Simulation summary

At the DFT-r2SCAN level, Sc₂MgO₄ (Fd3̄m) (temperature: 300) shows a κ_L along the highest-κ direction at room temperature (r2SCAN, BTE) of 23.03 W/m·K, an isotope-pure κ_ph at room temperature, averaged over directions (BTE, r2SCAN) of 23.31 W/m·K, a fractional four-phonon contribution to the inverse lifetime of heat-carrying phonons at room temperature from Boltzmann transport theory at the r2SCAN level of 3.3 %, a r2SCAN BTE mean free path Λ_50 at 50% thermal conductivity accumulation at room temperature of 114.2 nm, a r2SCAN-BTE κ_l ∥ a at room temperature of 23.03 W/m·K and a lattice contribution to the thermal conductivity along b at room temperature (Boltzmann transport, r2SCAN meta-GGA) of 23.03 W/m·K.
At the r²SCAN+rVV10 level, ordered Ge₀.₂₅Si₀.₇₅S₂ (P4̄) (temperature: 300) shows a κ_L along the highest-κ direction at room temperature (r2SCAN, BTE) of 10.43 W/m·K, an isotope-pure κ_ph at room temperature, averaged over directions (BTE, r2SCAN) of 9.13 W/m·K, a fractional four-phonon contribution to the inverse lifetime of heat-carrying phonons at room temperature from Boltzmann transport theory at the r2SCAN level of 8.0 %, a r2SCAN BTE mean free path Λ_50 at 50% thermal conductivity accumulation at room temperature of 55.7 nm, a r2SCAN-BTE κ_l ∥ a at room temperature of 8.22 W/m·K and a lattice contribution to the thermal conductivity along b at room temperature (Boltzmann transport, r2SCAN meta-GGA) of 8.22 W/m·K.
At the DFT-r2SCAN level, WCrO₄ (C2/m) (temperature: 300) (remark: without scattering by spins) shows a κ_L along the highest-κ direction at room temperature (r2SCAN, BTE) of 51.68 W/m·K, an isotope-pure κ_ph at room temperature, averaged over directions (BTE, r2SCAN) of 36.26 W/m·K, a r2SCAN-BTE κ_l ∥ a at room temperature of 26.32 W/m·K, a lattice contribution to the thermal conductivity along b at room temperature (Boltzmann transport, r2SCAN meta-GGA) of 51.68 W/m·K and a r2SCAN BTE lattice thermal conductivity along c at room temperature of 29.41 W/m·K.
At the DFT-r2SCAN level, AlBeB₃O₇ (P4̄3m) (temperature: 300) shows a κ_L along the highest-κ direction at room temperature (r2SCAN, BTE) of 57.93 W/m·K, an isotope-pure κ_ph at room temperature, averaged over directions (BTE, r2SCAN) of 58.53 W/m·K, a fractional four-phonon contribution to the inverse lifetime of heat-carrying phonons at room temperature from Boltzmann transport theory at the r2SCAN level of 1.1 %, a r2SCAN BTE mean free path Λ_50 at 50% thermal conductivity accumulation at room temperature of 200.0 nm, a r2SCAN-BTE κ_l ∥ a at room temperature of 57.93 W/m·K and a lattice contribution to the thermal conductivity along b at room temperature (Boltzmann transport, r2SCAN meta-GGA) of 57.93 W/m·K.
At the r²SCAN+rVV10 level, NiAs-type magnesium selenide (P6₃/mmc) shows a κ_L along the highest-κ direction at room temperature (r2SCAN, BTE) of 6.79 W/m·K.
According to DFT-r2SCAN, 6H-silicon carbide has a κ_L along the highest-κ direction at room temperature (r2SCAN, BTE) of 420.91 W/m·K.
According to DFT-r2SCAN, BeSiO₃ (Aem2) (temperature: 300) has a κ_L along the highest-κ direction at room temperature (r2SCAN, BTE) of 43.58 W/m·K, an isotope-pure κ_ph at room temperature, averaged over directions (BTE, r2SCAN) of 35.44 W/m·K, a fractional four-phonon contribution to the inverse lifetime of heat-carrying phonons at room temperature from Boltzmann transport theory at the r2SCAN level of 8.3 %, a r2SCAN BTE mean free path Λ_50 at 50% thermal conductivity accumulation at room temperature of 121.7 nm, a r2SCAN-BTE κ_l ∥ a at room temperature of 27.03 W/m·K and a lattice contribution to the thermal conductivity along b at room temperature (Boltzmann transport, r2SCAN meta-GGA) of 35.27 W/m·K.
According to DFT-r2SCAN, cesium metavanadate (Pbcm) (temperature: 300) has a κ_L along the highest-κ direction at room temperature (r2SCAN, BTE) of 1.68 W/m·K, an isotope-pure κ_ph at room temperature, averaged over directions (BTE, r2SCAN) of 0.92 W/m·K, a fractional four-phonon contribution to the inverse lifetime of heat-carrying phonons at room temperature from Boltzmann transport theory at the r2SCAN level of 34.5 %, a r2SCAN BTE mean free path Λ_50 at 50% thermal conductivity accumulation at room temperature of 2.1 nm, a r2SCAN-BTE κ_l ∥ a at room temperature of 0.44 W/m·K and a lattice contribution to the thermal conductivity along b at room temperature (Boltzmann transport, r2SCAN meta-GGA) of 0.62 W/m·K.